| formula | symmetry | case | method | result |
|---|---|---|---|---|
| tetragonal HgAs2 (mercury arsenide) | P43212 | temperature: 300 | Boltzmann equation in r2SCAN | BTE-calculated mean phonon thermal conductivity κ_ph at room temperature using the r²SCAN functional 1.33 W/(m K); lowest principal lattice thermal conductivity at room temperature from the phonon Boltzmann equation with r2SCAN force constants 1.29 W/(m K); r2SCAN Boltzmann-transport lattice thermal conductivity anisotropy (highest/lowest direction) at room temperature 1.10; mean relative phonon linewidth at room temperature (BTE, r2SCAN) 1.47 %; coherence fraction κ_C/(κ_P + κ_C) at room temperature from r2SCAN BTE calculations 3.74 % |
| orthorhombic hafnium oxide | Pbca | - | DFT (r2SCAN) | magnetic moment 0.00 μB/atom |